DFT results

| Formula | Space group | Case | Method | Remark | Result |
|---|---|---|---|---|---|
| h-boron nitride | - | Si–C defect pair (Si_B–C_N), at the measured lattice, charge +1, spin 1/2, about Cs symmetry, nucleus: N with 3 B at 1.44 to 1.46 Å, 2.57 Å from the atom with the most spin, mean of 2 alike | HSE | - | ¹⁴N isotropic hyperfine coupling constant 0.85 MHz; ¹⁴N dipolar HFCC A_dip (A∥ = A_iso + 2A_dip) 1.19 MHz; ¹⁴N quadrupole coupling constant e²qQ/h -0.42 MHz; asymmetry parameter η 0.66; site spin magnetisation (Voronoi-cell integration) 0.022 electrons; s-orbital spin population in the atom's PAW sphere 0.001 electrons |
| wurtzite AlN | P63mc | Li on Al's site next to Zn on Al's site, charge -1, spin 1, about Cs symmetry, nucleus: N with 3 Al at 1.83 to 1.85 Å and 1 Li at 1.93 Å, 3.41 Å from the atom with the most spin, mean of 2 alike | r2SCAN on HSE06 geometries | in a test radical the isotropic part was over 25% off the all-electron value | ¹⁴N isotropic hyperfine coupling constant 3.04 MHz; ¹⁴N dipolar HFCC A_dip (A∥ = A_iso + 2A_dip) 1.45 MHz |
| wurtzite gallium nitride | - | Mn–Li defect pair (Mn_Ga–Li_Ga), charge -2, spin 2, about Cs symmetry, nucleus: N with 1 Mn at 1.85 Å, 2 Ga at 1.89 Å and 1 Li at 2.16 Å, 1.85 Å from the atom with the most spin | HSE | - | ¹⁴N isotropic hyperfine coupling constant -0.12 MHz; ¹⁴N dipolar HFCC A_dip (A∥ = A_iso + 2A_dip) -2.96 MHz; ¹⁴N quadrupole coupling constant e²qQ/h -1.61 MHz; asymmetry parameter η 0.54; site spin magnetisation (Voronoi-cell integration) -0.123 electrons; s-orbital spin population in the atom's PAW sphere -0.003 electrons |